WFeIr2 (Cmcm), (010) surface / r2SCAN / work function: 4.96 eV
hafnium mercury boride HfHg2B (P-3m1), (0001)-oriented surface / r2SCAN / work function: 4.59 eV
erbium tungsten nitride Er4WN4 (P4/nmm), (112)-oriented surface / r2SCAN / work function: 2.72 eV
yttrium rhodium arsenide Y2RhAs2 (P63/mmc), (11-28)-oriented surface / r2SCAN / work function: 3.87 eV
Ti-Ru-Os compound Ti2RuOs (Fm-3m), (210)-oriented surface / r2SCAN / work function: 3.99 eV
manganese gallium germanide MnGaGe (P4/nmm), (111)-oriented surface / r2SCAN / work function: 4.31 eV
Ti-W-Re compound TiWRe2 (Fm-3m), (110)-oriented surface / PBEsol / work function: 4.87 eV
zirconium niobium germanide Zr2NbGe2 (P4/mbm), (201)-oriented surface / r2SCAN / work function: 4.17 eV